{"formula": "SnNpNaBr6", "sg": "No. 163", "xc": "r2SCAN+U", "principal EFG component Vzz at the Na site [×10²¹ V/m²]": -0.008, "electric field gradient asymmetry η at the sodium nucleus": 0.00, "size of the Na NMR quadrupolar coupling CQ [MHz]": 0.020, "highest zero-field quadrupole resonance frequency of the Na nuclei [MHz]": 0.010, "principal EFG component Vzz at the Sn site [×10²¹ V/m²]": 0.50, "electric field gradient asymmetry η at the tin nucleus": 0.00}
{"formula": "VAgO3", "sg": "No. 148", "xc": "r²SCAN", "principal EFG component Vzz at the Ag site [×10²¹ V/m²]": -1.70, "electric field gradient asymmetry η at the silver nucleus": 0.00, "principal EFG component Vzz at the V site [×10²¹ V/m²]": 3.64, "electric field gradient asymmetry η at the vanadium nucleus": 0.00, "size of the V NMR quadrupolar coupling CQ [MHz]": 4.57, "highest zero-field quadrupole resonance frequency of the V nuclei [MHz]": 0.980}
{"formula": "Pt5Pd2Zr", "sg": "No. 69", "xc": "r²SCAN", "principal EFG component Vzz at the Zr site [×10²¹ V/m²]": -2.55, "electric field gradient asymmetry η at the zirconium nucleus": 0.43, "size of the Zr NMR quadrupolar coupling CQ [MHz]": 10.9, "highest zero-field quadrupole resonance frequency of the Zr nuclei [MHz]": 3.15, "principal EFG component Vzz at the Pd site [×10²¹ V/m²]": 0.88, "electric field gradient asymmetry η at the palladium nucleus": 0.34}
{"formula": "Ta5Al2Sn", "sg": "Fmmm", "xc": "r²SCAN", "principal EFG component Vzz at the Sn site [×10²¹ V/m²]": 9.62, "electric field gradient asymmetry η at the tin nucleus": 0.41}